First-principles data

compound  symmetry  system  theory  remark  result
CaPt₂Y  #123  -  optB88-vdW  -  electronic DOS in a window of about ±0.2 eV centered on the Fermi energy 0.433 states/eV per atom; mean Fermi speed 6.839 10⁵ m/s
Zr3C  Immm  -  LDA  -  formation energy per atom -0.42 eV/atom
Ga₃N₇Sc₄  #166  -  HSE06  doubtful: it includes the strain energy of another functional's geometry  formation energy per atom -1.20 eV/atom
Ag₂Ba₂F₂SeTe  #99  +3% biaxial (100) strain at constant perpendicular cell length  HSE06  -  softest optical mode frequency at q = 0 (negative if unstable) 35.24 1/cm
2H-Ag  -  -  LDA  -  electronic DOS in a window of about ±0.2 eV centered on the Fermi energy 0.270 states/eV per atom; mean Fermi speed 13.74 10⁵ m/s
HfO₄Ta₂  #141  -  r2SCAN  -  softest optical mode frequency at q = 0 (negative if unstable) -237.7 1/cm
As₃B₄GaPSb  #1  -  r2SCAN  -  softest optical mode frequency at q = 0 (negative if unstable) 150.2 1/cm; orientationally averaged electronic relative permittivity εr,∞ 10.53; isotropically averaged refractive index n(λ → ∞) 3.245
K2MgGeSe2S2  C2  -  PBEsol  -  bulk modulus B 25 GPa